First-principles data

## gas-phase reaction ScCl2(OMe) → ScCl2 + OMe
a collision-limit estimate on PBE0-D3(BJ) results
remark: not checked against measurements
log10 of an upper bound on the high-pressure rate constant in s⁻¹ at 200 °C: -34.1
log10 of an upper bound on the high-pressure rate constant in s⁻¹ at 300 °C: -25.1
log10 of an upper bound on the high-pressure rate constant in s⁻¹ at 400 °C: -18.7

## gas-phase reaction Mg(iBu)2 → Mg(iBu) + iBu
a collision-limit estimate on CCSD(T)//PBE0-D3(BJ) results
remark: not checked against measurements
log10 of an upper bound on the high-pressure rate constant in s⁻¹ at 200 °C: -7.7
log10 of an upper bound on the high-pressure rate constant in s⁻¹ at 300 °C: -2.8
log10 of an upper bound on the high-pressure rate constant in s⁻¹ at 400 °C: 0.6

## gas-phase reaction La(Me-amd)3 → La(Me-amd)2 + Me-amd, Me-amd: N,N'-dimethylacetamidinato
a collision-limit estimate on ωB97M-V//PBE0-D3(BJ) results
remark: not checked against measurements
log10 of an upper bound on the high-pressure rate constant in s⁻¹ at 200 °C: -31.6
log10 of an upper bound on the high-pressure rate constant in s⁻¹ at 300 °C: -22.7
log10 of an upper bound on the high-pressure rate constant in s⁻¹ at 400 °C: -16.5

## gas-phase reaction [V(NH2)4]2 → 2 V(NH2)4
a collision-limit estimate on ωB97M-V//PBE0-D3(BJ) results
remark: not checked against measurements; spin-contaminated; a ground state's spin is unsure
log10 of an upper bound on the high-pressure rate constant in s⁻¹ at 200 °C: 12.0

## gas-phase reaction CdEt → Cd + Et
a collision-limit estimate on r²SCAN-D4//PBE0-D3(BJ) results
remark: not checked against measurements; at the collision or kT/h limit
log10 of an upper bound on the high-pressure rate constant in s⁻¹ at 300 °C: 13.1

## gas-phase reaction BiH2Ph → BiH2 + Ph
a collision-limit estimate on r²SCAN-D4//PBE0-D3(BJ) results
remark: not checked against measurements
log10 of an upper bound on the high-pressure rate constant in s⁻¹ at 200 °C: -6.2
log10 of an upper bound on the high-pressure rate constant in s⁻¹ at 300 °C: -2.1
log10 of an upper bound on the high-pressure rate constant in s⁻¹ at 400 °C: 0.9

## gas-phase reaction Hf(OMe)4(py) → Hf(OMe)4 + pyridine, py: pyridine
a collision-limit estimate on PBE0-D3(BJ) results
remark: not checked against measurements; at the collision or kT/h limit
log10 of an upper bound on the high-pressure rate constant in s⁻¹ at 400 °C: 13.1

## gas-phase reaction Pt(CO)3(NMe3) → Pt(CO)2(NMe3) + CO
a collision-limit estimate on PBE0-D3(BJ) results
remark: not checked against measurements
log10 of an upper bound on the high-pressure rate constant in s⁻¹ at 200 °C: 9.9
log10 of an upper bound on the high-pressure rate constant in s⁻¹ at 300 °C: 11.4
log10 of an upper bound on the high-pressure rate constant in s⁻¹ at 400 °C: 12.5

## gas-phase reaction InH2(NHtBu) → InH2 + NHtBu
a collision-limit estimate on ωB97M(2)//PBE0-D3(BJ) results
remark: not checked against measurements
log10 of an upper bound on the high-pressure rate constant in s⁻¹ at 200 °C: -15.0
log10 of an upper bound on the high-pressure rate constant in s⁻¹ at 300 °C: -9.1
log10 of an upper bound on the high-pressure rate constant in s⁻¹ at 400 °C: -5.0

## gas-phase reaction TiEt(NMe2)3 → TiEt(NMe2)2 + NMe2
a collision-limit estimate on ωB97M-V//PBE0-D3(BJ) results
remark: not checked against measurements; unsure, as CCSD(T) disagrees
log10 of an upper bound on the high-pressure rate constant in s⁻¹ at 200 °C: -16.0
log10 of an upper bound on the high-pressure rate constant in s⁻¹ at 300 °C: -9.7
log10 of an upper bound on the high-pressure rate constant in s⁻¹ at 400 °C: -5.3

## gas-phase reaction SiMe3(CF3) → SiMe3 + CF3
a collision-limit estimate on CCSD(T)//PBE0-D3(BJ) results
remark: not checked against measurements
log10 of an upper bound on the high-pressure rate constant in s⁻¹ at 200 °C: -23.6
log10 of an upper bound on the high-pressure rate constant in s⁻¹ at 300 °C: -16.1
log10 of an upper bound on the high-pressure rate constant in s⁻¹ at 400 °C: -10.9

## gas-phase reaction SbCl2(NCO) → SbCl2 + NCO
a collision-limit estimate on PBE0-D3(BJ) results
remark: not checked against measurements
log10 of an upper bound on the high-pressure rate constant in s⁻¹ at 200 °C: -17.4
log10 of an upper bound on the high-pressure rate constant in s⁻¹ at 300 °C: -11.2
log10 of an upper bound on the high-pressure rate constant in s⁻¹ at 400 °C: -6.8

## gas-phase reaction [Ag(NH2)]2 → 2 Ag(NH2)
a collision-limit estimate on ωB97M-V//PBE0-D3(BJ) results
remark: not checked against measurements
log10 of an upper bound on the high-pressure rate constant in s⁻¹ at 200 °C: -3.4
log10 of an upper bound on the high-pressure rate constant in s⁻¹ at 300 °C: 0.3
log10 of an upper bound on the high-pressure rate constant in s⁻¹ at 400 °C: 2.9

## gas-phase reaction Si2H6 → SiH2(SiH3) + H
a collision-limit estimate on ωB97M-V//PBE0-D3(BJ) results
remark: not checked against measurements
log10 of an upper bound on the high-pressure rate constant in s⁻¹ at 200 °C: -23.7
log10 of an upper bound on the high-pressure rate constant in s⁻¹ at 300 °C: -16.5
log10 of an upper bound on the high-pressure rate constant in s⁻¹ at 400 °C: -11.4

## the gas-phase reaction Si(NEtMe)4 → Si(NEtMe)3 + NEtMe
a collision-limit estimate on PBE0-D3(BJ) results
remark: not checked against measurements
log10 of an upper bound on the high-pressure rate constant in s⁻¹ at 200 °C: -21.9
log10 of an upper bound on the high-pressure rate constant in s⁻¹ at 300 °C: -14.5
log10 of an upper bound on the high-pressure rate constant in s⁻¹ at 400 °C: -9.2

## gas-phase reaction SnCl3I → SnCl2I + Cl
a collision-limit estimate on r²SCAN-D4//PBE0-D3(BJ) results
remark: not checked against measurements
log10 of an upper bound on the high-pressure rate constant in s⁻¹ at 200 °C: -19.1
log10 of an upper bound on the high-pressure rate constant in s⁻¹ at 300 °C: -12.7
log10 of an upper bound on the high-pressure rate constant in s⁻¹ at 400 °C: -8.2

## gas-phase reaction TeCl → Te + Cl
a collision-limit estimate on CCSD(T)//PBE0-D3(BJ) results
remark: not checked against measurements; spin-orbit coupling is treated only roughly
log10 of an upper bound on the high-pressure rate constant in s⁻¹ at 200 °C: -12.7
log10 of an upper bound on the high-pressure rate constant in s⁻¹ at 300 °C: -7.9
log10 of an upper bound on the high-pressure rate constant in s⁻¹ at 400 °C: -4.5

## gas-phase reaction SiHBr3 → SiBr3 + H
a collision-limit estimate on ωB97M-V//PBE0-D3(BJ) results
remark: not checked against measurements
log10 of an upper bound on the high-pressure rate constant in s⁻¹ at 200 °C: -24.1
log10 of an upper bound on the high-pressure rate constant in s⁻¹ at 300 °C: -16.9
log10 of an upper bound on the high-pressure rate constant in s⁻¹ at 400 °C: -11.9

## gas-phase reaction VO(NH2)3 → VO(NH2)2 + NH2
a collision-limit estimate on CCSD(T)//PBE0-D3(BJ) results
remark: not checked against measurements
log10 of an upper bound on the high-pressure rate constant in s⁻¹ at 200 °C: -15.8
log10 of an upper bound on the high-pressure rate constant in s⁻¹ at 300 °C: -9.9
log10 of an upper bound on the high-pressure rate constant in s⁻¹ at 400 °C: -5.8

## the gas-phase reaction BMe2(iPr) → BMe2 + iPr
a collision-limit estimate on r²SCAN-D4//PBE0-D3(BJ) results
remark: not checked against measurements
log10 of an upper bound on the high-pressure rate constant in s⁻¹ at 200 °C: -19.9
log10 of an upper bound on the high-pressure rate constant in s⁻¹ at 300 °C: -12.9
log10 of an upper bound on the high-pressure rate constant in s⁻¹ at 400 °C: -8.0

## gas-phase reaction Si(OMe)3(SMe) → Si(OMe)3 + SMe
a collision-limit estimate on ωB97M-V//PBE0-D3(BJ) results
remark: not checked against measurements
log10 of an upper bound on the high-pressure rate constant in s⁻¹ at 200 °C: -24.8
log10 of an upper bound on the high-pressure rate constant in s⁻¹ at 300 °C: -17.2
log10 of an upper bound on the high-pressure rate constant in s⁻¹ at 400 °C: -11.9

## the gas-phase reaction V(iBu)Cl3 → VCl3 + iBu
a collision-limit estimate on CCSD(T)//PBE0-D3(BJ) results
remark: not checked against measurements; the program warned about an electronic state
log10 of an upper bound on the high-pressure rate constant in s⁻¹ at 200 °C: -2.7
log10 of an upper bound on the high-pressure rate constant in s⁻¹ at 300 °C: 1.3
log10 of an upper bound on the high-pressure rate constant in s⁻¹ at 400 °C: 4.0

## gas-phase reaction Sn(NMe2)3(OiPr) → Sn(NMe2)3 + OiPr
a collision-limit estimate on r²SCAN-D4//PBE0-D3(BJ) results
remark: not checked against measurements
log10 of an upper bound on the high-pressure rate constant in s⁻¹ at 200 °C: -9.5
log10 of an upper bound on the high-pressure rate constant in s⁻¹ at 300 °C: -4.3
log10 of an upper bound on the high-pressure rate constant in s⁻¹ at 400 °C: -0.7

## the gas-phase reaction OsO3 → OsO2 + O
a collision-limit estimate on r²SCAN-D4//PBE0-D3(BJ) results
remark: not checked against measurements
log10 of an upper bound on the high-pressure rate constant in s⁻¹ at 200 °C: -49.6
log10 of an upper bound on the high-pressure rate constant in s⁻¹ at 300 °C: -37.8
log10 of an upper bound on the high-pressure rate constant in s⁻¹ at 400 °C: -29.5

## gas-phase reaction GaPhCl2 → GaCl2 + Ph
a collision-limit estimate on r²SCAN-D4//PBE0-D3(BJ) results
remark: not checked against measurements
log10 of an upper bound on the high-pressure rate constant in s⁻¹ at 200 °C: -16.9
log10 of an upper bound on the high-pressure rate constant in s⁻¹ at 300 °C: -10.5
log10 of an upper bound on the high-pressure rate constant in s⁻¹ at 400 °C: -6.0

## gas-phase reaction GeF4 → GeF3 + F
a collision-limit estimate on ωB97M(2)//PBE0-D3(BJ) results
remark: not checked against measurements
log10 of an upper bound on the high-pressure rate constant in s⁻¹ at 200 °C: -38.9
log10 of an upper bound on the high-pressure rate constant in s⁻¹ at 300 °C: -28.9
log10 of an upper bound on the high-pressure rate constant in s⁻¹ at 400 °C: -22.0

## gas-phase reaction V(NHMe)4 → V(NHMe)3 + NHMe
a collision-limit estimate on ωB97M-V//PBE0-D3(BJ) results
remark: not checked against measurements; unsure, as CCSD(T) disagrees
log10 of an upper bound on the high-pressure rate constant in s⁻¹ at 200 °C: -12.3
log10 of an upper bound on the high-pressure rate constant in s⁻¹ at 300 °C: -6.6
log10 of an upper bound on the high-pressure rate constant in s⁻¹ at 400 °C: -2.7

## the gas-phase reaction InF3(py) → InF3 + pyridine, py: pyridine
a collision-limit estimate on PBE0-D3(BJ) results
remark: not checked against measurements
log10 of an upper bound on the high-pressure rate constant in s⁻¹ at 200 °C: 0.5
log10 of an upper bound on the high-pressure rate constant in s⁻¹ at 300 °C: 3.4
log10 of an upper bound on the high-pressure rate constant in s⁻¹ at 400 °C: 5.4

## the gas-phase reaction Pd(PMe3)2 → Pd(PMe3) + PMe3
a collision-limit estimate on PBE0-D3(BJ) results
remark: not checked against measurements
log10 of an upper bound on the high-pressure rate constant in s⁻¹ at 200 °C: 0.2
log10 of an upper bound on the high-pressure rate constant in s⁻¹ at 300 °C: 3.3
log10 of an upper bound on the high-pressure rate constant in s⁻¹ at 400 °C: 5.5

## the gas-phase reaction Ti(tBu)Cl3 → TiCl3 + tBu
a collision-limit estimate on PBE0-D3(BJ) results
remark: not checked against measurements
log10 of an upper bound on the high-pressure rate constant in s⁻¹ at 200 °C: 0.0
log10 of an upper bound on the high-pressure rate constant in s⁻¹ at 300 °C: 3.4
log10 of an upper bound on the high-pressure rate constant in s⁻¹ at 400 °C: 5.8

## the gas-phase reaction Ca(iPr-fmd)2 → Ca(iPr-fmd) + iPr-fmd, iPr-fmd: N,N'-diisopropylformamidinato
a collision-limit estimate on r²SCAN-D4//PBE0-D3(BJ) results
remark: not checked against measurements
log10 of an upper bound on the high-pressure rate constant in s⁻¹ at 200 °C: -26.0
log10 of an upper bound on the high-pressure rate constant in s⁻¹ at 300 °C: -17.8
log10 of an upper bound on the high-pressure rate constant in s⁻¹ at 400 °C: -12.0

## gas-phase reaction Co(acac)(CO)2 → Co(acac)(CO) + CO, acac: acetylacetonato
a collision-limit estimate on r²SCAN-D4//PBE0-D3(BJ) results
remark: not checked against measurements; a ground state's spin is unsure
log10 of an upper bound on the high-pressure rate constant in s⁻¹ at 200 °C: 4.4
log10 of an upper bound on the high-pressure rate constant in s⁻¹ at 300 °C: 6.6
log10 of an upper bound on the high-pressure rate constant in s⁻¹ at 400 °C: 8.2